Crystal & Space group & Method & Energy of formation [eV per atom] \\
\hline
orthorhombic AlSi2C2N & Cmc21 & r²SCAN & -0.66 \\
tetragonal NaAlS2 & I-42d & r²SCAN & -1.42 \\